Simulation summary

ZrTi3O8 [Cm, No. 8] ((100) biaxial strain, ε∥ = +2.4%, ε⊥ = 0) was studied in r2SCAN+D3(BJ)-ATM (remark: doubtful), where its average electron effective mass equals 2.50 m₀.

In2GaAlS6 [P-6m2, No. 187] was studied in DFT (PBEsol), where its average electron effective mass equals 0.09 m₀.

Cd4HgS5 [Imm2, No. 44] was studied in r2SCAN+rVV10, where its average electron effective mass equals 0.12 m₀.

In2AlPAs2 [P3m1, No. 156] was studied in r2SCAN meta-GGA, where its average electron effective mass equals 0.08 m₀.

Within DFT (PBE), matlockite (PbFCl) [P4/nmm, No. 129] is found to have an average electron effective mass of 0.43 m₀.

Within DFT (PBEsol), 21R-SiC (uniaxial [1-100] strain of +4.5%) is found to have an average electron effective mass of 0.40 m₀. When unstrained SiC (α, wurtzite, P63mc) is measured, the electron mass is 0.6 m_e.

Within r2SCAN meta-GGA, LuInGa2O6 [P-3m1, No. 164] (in the ScInGa2O6 lattice) is found to have an average electron effective mass of 0.31 m₀.

Within DFT (PBE), Mg2AlTaO6 [P4/mmm] is found to have an average electron effective mass of 0.33 m₀.

Within r2SCAN meta-GGA, LaSc5Al2O12 [Cm, No. 8] is found to have an average electron effective mass of 2.90 m₀.

Within r2SCAN meta-GGA, a nanosheet of Ga3TeSeS (under an in-plane biaxial strain of +1.5%) is found to have an average electron effective mass of 0.20 m₀.

Within PBE+D3(BJ), Al3As2Sb [Pm] is found to have an average electron effective mass of 0.12 m₀.

Within DFT (PBEsol), GaInB2N4 [Cm, No. 8] is found to have an average electron effective mass of 0.31 m₀.

smithsonite (ZnCO3) was studied in DFT (PBE), where its average electron effective mass equals 0.65 m₀.

Within WC, Rb4LiF5 [R-3m, No. 166] is found to have an average electron effective mass of 0.49 m₀.

Ga4TeSe2S [P3m1, No. 156] (uniaxial [11-20] strain of +1%) was studied in PBE+D3(BJ), where its average electron effective mass equals 0.11 m₀.

Within r2SCAN meta-GGA, SnGe2SiO8 [Imm2] is found to have an average electron effective mass of 0.29 m₀.

Re3S4Cl [P-1, No. 2] (biaxial ε∥ = -1.5%, (001) plane) was studied in PBE+D3(BJ), where its average electron effective mass equals 2.71 m₀.

Within r2SCAN meta-GGA, tetragonal WO3 [P4/ncc] (remark: doubtful) is found to have an average electron effective mass of 0.30 m₀. In the lab, WO3 (P21/c) shows an electron mass of 0.9 m_e (298 K, approximate value).

Within DFT (PBEsol), Sn2GeSiO8 [I-4, No. 82] is found to have an average electron effective mass of 0.22 m₀.

Within DFT (PBE), Al4P3As [R3m] (+6.75% shear strain between [1-100] and [0001]) is found to have an average electron effective mass of 0.34 m₀.

Within rev-vdW-DF2, MgSnF4 [Pmn2_1, No. 31] (remark: doubtful) is found to have an average electron effective mass of 1.84 m₀.

Within mBJ, Sc2Al3B3N8 [Pm, No. 6] (at a pressure of 2 GPa) is found to have an average electron effective mass of 1.69 m₀.

Within WC, NaBiZrTiO6 [Cm, No. 8] (remark: doubtful) is found to have an average electron effective mass of 2.53 m₀.

Li2BaTa2O7 [I4/mmm, No. 139] (uniaxial [110] strain of -0.75%) was studied in SCAN, where its average electron effective mass equals 0.44 m₀.

defect chalcopyrite ZnAl2Se4 (uniaxial [001] strain of -2%) was studied in r2SCAN meta-GGA, where its average electron effective mass equals 0.23 m₀.

Sr2ScNbO6 [I4/m, No. 87] ([100] axis strained by +3%, remaining dimensions unchanged) was studied in WC (remark: doubtful: the result may have an error that comes from the set-up or the analysis), where its average electron effective mass equals 0.74 m₀.

ZrTi2SnO8 [Imm2, No. 44] was studied in WC, where its average electron effective mass equals 0.67 m₀.

Within DFT (PBEsol), Pb2ZrTiO6 [Pmm2, No. 25] (remark: doubtful) is found to have an average electron effective mass of 1.01 m₀.

Within DFT (PBEsol), CdZn4S4Se [R3m] is found to have an average electron effective mass of 0.14 m₀.

Within rev-vdW-DF2, In2AlBN4 [Cm, No. 8] is found to have an average electron effective mass of 0.15 m₀.

BN [P6_3/mmc, No. 194] was studied in rVV10, where its average electron effective mass equals 0.56 m₀.

Within r2SCAN meta-GGA, BaMnO3 [R3m, No. 160] ((0001) biaxial strain, ε∥ = +4.5%, ε⊥ = 0) is found to have an average electron effective mass of 5.10 m₀.